Simulation summary

Within rVV10, orthorhombic Lu2SeO5 [Aem2, #39] (remark: doubtful) is found to have an electron effective mass m* of 1.74 mₑ. cubic WSnO4 [P213, #198] was studied in AM05, where its electron effective mass m* equals 4.01 mₑ. stannite-type CuMn2InSe4 [I-42m, #121] (uniaxial [110] strain of +0.5%) was studied in DFT-HSE06, where its electron effective mass m* equals 0.20 mₑ. Within DFT-PBEsol, hexagonal ScLiO2 [P63/mmc, #194] is found to have an electron effective mass m* of 0.57 mₑ.